Simulation summary

crystal, symmetry, theory, shortest Ga–Cl distance [angstrom], shortest Ge–Ge distance [angstrom]
GaGeCl, "Cmcm, orthorhombic", r²SCAN+rVV10, 2.40, 2.42